Simulation summary

Calculations on PbNaCsF6 in P312 with r²SCAN+rVV10 yield a shear modulus of 7 GPa and a Young's modulus of 20 GPa. With DFT (PBEsol), we obtain for Th2Cr2LaN6 in I4/mmm a shear modulus of 112 GPa and a Young's modulus of 285 GPa. Calculations on Ga2MnCu3Se6 in Fdd2 with r2SCAN meta-GGA yield a shear modulus of 24 GPa and a Young's modulus of 65 GPa. Calculations on RuMg2SrH8 in P-3m1 with r2SCAN meta-GGA yield a shear modulus of 42 GPa and a Young's modulus of 101 GPa.